BeCd2ZnS4 (R3m), -1.2% uniaxial strain along [11-20]
functional: DD-RSH-CAM
computed band gap: 3.1 eV

monoclinic BaGd2O3 (C2/m, monoclinic)
functional: HSE06
computed band gap: 0.0 eV

trigonal CsLaTe2O8 (P-3m1, trigonal)
functional: HSE06
computed band gap: 4.8 eV

monoclinic Ca2FeCo3Si2P2 (C2, monoclinic), -1.2% (001) biaxial strain
functional: r²SCAN
computed band gap: 0.0 eV

orthorhombic HfZr2N2 (Immm, orthorhombic)
functional: HSE06
computed band gap: 0.0 eV

monoclinic CsRbAu2Br2F4 (Cm, monoclinic)
functional: WC
remark: doubtful: it relaxed to a cell whose proportions differ from the given one's by over 8%
computed band gap: 0.4 eV

orthorhombic HfZrN (Pmn21, orthorhombic)
functional: HSE12s+SOC
computed band gap: 0.0 eV

orthorhombic Rb2Li2CaZnSe4 (C222, orthorhombic)
functional: HSE06
computed band gap: 3.0 eV

orthorhombic BaO4I2 (Ccce, orthorhombic)
functional: r²SCAN
computed band gap: 1.3 eV

rhombohedral Au5Pb (R32, rhombohedral)
functional: AM05
computed band gap: 0.0 eV

CuInTe2 (I-42d)
functional: TPSSh
computed band gap: 0.8 eV
experimental value: band gap 0.96 eV

K2ScSbTe2S2 (P2/m)
functional: vdW-DF2
computed band gap: 1.0 eV

tetragonal Hf2SnSb3 (P-4m2, tetragonal)
functional: rev-vdW-DF2
computed band gap: 0.0 eV

Ti2VIr2CuGa2 (P-4m2)
functional: HSE06
computed band gap: 0.0 eV

hexagonal Ti6Si2P (P-62m, hexagonal)
functional: HISS
computed band gap: 0.0 eV

rhombohedral CuInSe2 (R3m, rhombohedral)
functional: HSE06
computed band gap: 0.0 eV
experimental value: CuInSe2 (chalcopyrite, I-42d): band gap 1.02 eV (300 K)

rhombohedral BaTa2As2O11 (R-3m, rhombohedral), +2.4% (11-20) biaxial strain
functional: HSE06
computed band gap: 4.3 eV

2H-CuAlO2
functional: PBE0
computed band gap: 4.3 eV

rhombohedral Cd4PbS3Te2 (R3m, rhombohedral), fixed Cd4HgS3Te2 cell
functional: HSE06
computed band gap: 1.2 eV

Sn2MnTe4 (C2/m)
functional: HISS
remark: doubtful: it relaxed to a cell whose proportions differ from the given one's by over 8%
computed band gap: 0.7 eV

monoclinic K2Cd2SSe2 (C2/m, monoclinic)
functional: RS-DDH
computed band gap: 2.8 eV

orthorhombic RbAuO2 (Cmcm, orthorhombic)
functional: r²SCAN
computed band gap: 1.9 eV

monoclinic Sc6Se3Te2O (C2/m, monoclinic)
functional: HSE12s
computed band gap: 0.0 eV

KPN2 (Fd-3m)
functional: PBEsol+D3(BJ)
computed band gap: 2.5 eV

CdHg2Zn2S5 (R3m), on the lattice of MgHg2Zn2S5
functional: HSE06
computed band gap: 1.6 eV

tetragonal LiAlO2 (I-42d, tetragonal), fixed LiGaO2 cell
functional: HSE06
computed band gap: 6.5 eV

CsScO2 (P63/mmc), on the lattice of CsLuO2
functional: r²SCAN+SOC
computed band gap: 2.9 eV

tetragonal Cd2AgZn (P4mm, tetragonal), fixed Au2AgZn cell
functional: HSE06
computed band gap: 0.0 eV

wurtzite AlP (P63mc), +2% biaxial strain in the (0001) plane
functional: DSH
computed band gap: 2.7 eV
experimental value: unstrained AlP (F-43m): band gap 2.5 eV (300 K)

Ba4SeTe3 (Cmmm), +1.6% biaxial strain in the (001) plane, other dimensions held
functional: HSE06
computed band gap: 2.4 eV

tetragonal CdAs2 (I4122, tetragonal), +1.6% [001] uniaxial strain
functional: HSE06
computed band gap: 0.7 eV
experimental value: unstrained CdAs2 (tetragonal, I4122): band gap 1.0 eV

tetragonal MgVRh2 (P4/mmm, tetragonal)
functional: PBEsol
computed band gap: 0.0 eV